DFT results

1. interstitial H atom near the interface of a SiO₂ layer on Si(111), distance to interface 2 = 0.8 Å, in a-SiO₂, CN(O) = 1 at q = +1, CN(Si) = 1 at q = -1: HISS (remark: one site in one model; the same calculation in HSE06 missed its lab check) ε(+1/-1) − E_VBM, Si 0.95 eV
2. silicon monovacancy near the interface of HfSiO₄ with the (001) face of silicon, in Si, d = 8.6 Å from interface 1 (top Si(001) face/HfSiO₄), site CN = 4 (Si): TASK (remark: one site in one model; one charge is only metastable; a nearby site is lower; a lower state of another sort isn't counted; the same calculation in HSE06 missed its lab check) ε(+2/+1) − E_VBM, Si -0.51 eV
3. interstitial H near the interface of Hf0.5Zr0.5O2/SiO2 on Si(001), 0.7 Å into the amorphous SiO2 from interface 1, the upper (001) face of Si against SiO2, bonded to 2 Si at charge +1, bonded to 1 Si at charge -1: DFT-HSE06 (remark: one site in one model; not converged with the cell's size; its depth differs with its charge; this method missed its lab check) ε(+1/-1) − E_VBM, Si 0.74 eV, E_c − E(+1/-1), Si 0.38 eV, +1/-1 CTL referenced to the VBM of amorphous SiO₂ 4.66 eV, thermodynamic transition level (+1/-1), energy below the conduction band minimum of amorphous SiO₂ 2.82 eV, +1/-1 CTL referenced to the VBM of amorphous Hf₀.₅Zr₀.₅O₂ 3.85 eV, thermodynamic transition level (+1/-1), energy below the conduction band minimum of amorphous Hf₀.₅Zr₀.₅O₂ 1.46 eV
4. S on Si's site near the interface of Si3N4 on Si(001), 3.3 Å into the Si from interface 1: DFT-r2SCAN (remark: one site in one model; the same calculation in HSE06 missed its lab check) ε(+2/+1) − E_VBM, Si 0.63 eV
5. silicon monovacancy near the interface of Si₂N₂O with the (001) face of silicon, 0.9 Å into the Si from interface 2, at a site bonded to 1 N + 1 O + 2 Si: DFT-r2SCAN (remark: one site in one model; one charge is only metastable; includes a wider rearrangement of the stack; the carrier is trapped on other atoms nearby; the same calculation in HSE06 missed its lab check) ε(-1/-2) − E_VBM, Si 1.07 eV
6. vacant O site near the junction of HfO₂ with the (001) surface of Si, 6.5 Å into amorphous HfO₂ from interface 1, the upper Si(001) face against HfO₂: DFT-HSE06 (remark: one site in one model; one charge is only metastable; this method missed its lab check) ε(+1/0) − E_VBM, Si 1.37 eV